{"compound": "4H-silicon carbide", "system": "P–vacancy defect pair (PC–VC), 4H polytype, charge 0, spin 1/2, on the hexagonal site of C and the quasi-cubic site of C, about Cs symmetry, nucleus: C with 4 Si at 1.88 to 1.92 Å, 1.92 Å from the atom with the most spin, mean of 2 alike", "method": "r2SCAN on HSE06 geometries", "remark": "this charge is never the stable one; in a test radical the isotropic part was over 25% off the all-electron value", "isotropic HFCC for ¹³C [MHz]": 41.7, "anisotropic ¹³C HFC A_aniso (A∥ = A_iso + 2A_aniso) [MHz]": 7.53}